With DFT-r2SCAN, we obtain for neutral v_La in cubic LaTi2Al20 [Fd-3m] (La-rich limit) an energy of formation with atoms fixed at their unrelaxed positions of 3.53 eV and a total moment difference (final − initial) of 0.0 μB.